DFT results

GGA-PBEsol predicts that a (101) film of Pd4Si (approximately 9 Å thick) has a calculated electronic band gap of 0.0 eV. MACE-MPA-0 (machine-learned potential) predicts that YScCS (R3m) has a shear modulus (VRH average) of 79.94 GPa, an aggregate Young's modulus Y (VRH) of 194.3 GPa, an elastic constant C11 of 206.8 GPa, an elastic constant C12 of 60.69 GPa, an elastic constant C13 of 66.93 GPa and an elastic constant C33 of 222.8 GPa. r²SCAN gives the (010) surface of Ca2NiC2 (P-3m1) (4.4 Å film) a surface energy γ of 0.6 J/m^2. r²SCAN predicts that the (010) surface of La6PtZn5 (Cmmm) (7.8 Å film) has a mean nearest-neighbour (NN) spacing of 3.145 angstrom, an extent of the slab's atomic coordinates along the surface normal of 5.611 angstrom and a shortest interatomic distance of 3.116 angstrom.